* SiO2/Si(001) (biaxial strain: 1.5%, compressive), Si atom (bonded to 3 Si at 2.36 to 2.38 Å; 0.0 Å from the defect's centre; 0.5 Å into the Si from the interface) at a Si dangling bond (backed by three Si) (charge -1; 0.5 Å into the Si from the interface) in a stack: PBEsol ΔSCF on HSE06 geometries (remark: atoms' shifts narrowly missed their lab check; one small model of the interface; the frozen core made Si's shifts 12% too large in test molecules) core-level Si 2p binding-energy shift (relative to the same atom without the defect) -1.28 eV, initial-state part of the Si 2p shift (relative to the same atom without the defect) -1.00 eV, final-state (screening) part of the Si 2p shift (relative to the same atom without the defect) -0.28 eV
* SiO2 layer on the 4H-SiC(1-100) surface, Si atom (bonded to 4 O at 1.58 to 1.80 Å; 2.6 Å from the defect's centre; 3.8 Å into the amorphous SiO2 from the interface) at an O vacancy (charge +2; 5.4 Å into the amorphous SiO2 from the interface) in a stack: r2SCAN ΔSCF on HSE06 geometries (remark: atoms' shifts narrowly missed their lab check; one small model of the interface; the frozen core made Si's shifts 12% too large in test molecules) core-level Si 2p binding-energy shift (relative to the same atom without the defect) 2.24 eV